First-principles data

HSE06 run on O-decorated N vacancy close to the interface of Si3N4 on Si(001), a-Si3N4 side of interface 1, d = 2.1 Å (remark: one site in one model; a lower state of another sort isn't counted; not checked against measurements) finished: O binding energy at fixed charge state q = +1 (free-atom reference, positive = bound) = 8.51 eV, binding energy referenced to a single O atom in vacuum (p-type limit with EF at the Si VBM, positive for exothermic binding) = 8.51 eV
HISS run on (V_S + O) near the interface of monolayer MoS2 with an overlying amorphous SiO2 film, within 1L MoS2, 1.5 Å away from interface no. 1 (remark: one site in one model; a nearby site is lower; a lower state of another sort isn't counted; includes a wider rearrangement of the stack; not checked against measurements) finished: E_bind (free O atom reference, >0 = bound), EF = E_CBM of single-layer MoS2 = 5.63 eV
HISS run on Ga dangling bond with N_3 back-bonding and an added O, near the Si3N4/GaN interface on the polar faces, 0.6 Å inside GaN from interface 1, Si3N4/GaN on the (0001) Ga face (remark: one site in one model; the site was built around H, so may be tight; a lower structure may be missing; the passivant also bonds to other atoms; not checked against measurements) finished: binding energy with respect to free atomic oxygen (positive if favorable) for a Fermi level at the GaN valence band edge = 1.48 eV, binding energy relative to an isolated O atom with the Fermi level at midgap of GaN (positive = bound) = 5.53 eV